## Ti at the fcc Rh Σ9 (221)[11̄0] symmetric tilt GB, one solute per 0.87 nm² of GB, occupying the most loosely packed Rh site
r²SCAN results
remark: this method missed its lab check
segregation energy from a substitutional site in bulk Rh (negative if bound): 0.02 eV

## titanium at the coincidence-lattice interface of rhodium (111) with the nitrogen-terminated (111) face of TiN, areal solute density 1/1.00 nm⁻², commensurate 16:13 surface cells, θ = 13.9°, ε(TiN) = -0.4%, -0.4%
r²SCAN results
remark: not checked against measurements; an idealized interface, with no sites tried inside the TiN
segregation energy from a substitutional site in bulk Rh (negative if bound) (most stable site): -1.24 eV